With DFT (r2SCAN), we obtain for Al3ZnAg3 (No. 160) a DOS(EF) of 0.21 per eV per atom.